Computed values

DFT-r2SCAN run on Ta₃SrO₆ (Immm, no. 71) finished: width of the hyperbolic range of photon energy = 0.03 eV, chroma C* = 11, lightness L* = 48, redness a* = 6, yellowness b* = -9, share of sunlight that a flat surface absorbs = 67 %
DFT-r2SCAN run on Al₅Ga (P6₃/mmc, no. 194) finished: width of the hyperbolic range of photon energy = 0.00 eV, chroma C* = 1, lightness L* = 97, redness a* = 0.00, yellowness b* = 1, least plasma energy over polarisations = 9.92 eV
DFT-r2SCAN run on YSi2 (P6/mmm) finished: width of the hyperbolic range of photon energy = 0.00 eV, chroma C* = 4, lightness L* = 87, redness a* = 0.00, yellowness b* = 4, least plasma energy over polarisations = 5.28 eV
DFT-r2SCAN run on PdBa₂ (R3̄m, no. 166) finished: width of the hyperbolic range of photon energy = 0.00 eV, chroma C* = 18, lightness L* = 73, redness a* = -4, yellowness b* = 17, least plasma energy over polarisations = 2.36 eV